According to r2SCAN meta-GGA, monoclinic KClO₃ has an electrons per atom (filled shells, K 3p) of 6.0, a band centre from the valence band top (filled shells, K 3p) of -10.86 eV, an electrons per atom (filled shells, Cl 3p) of 2.4, a band centre from the valence band top (filled shells, Cl 3p) of -6.62 eV, an electrons per atom (filled shells, O 2p) of 4.8 and a band centre from the valence band top (filled shells, O 2p) of -2.55 eV.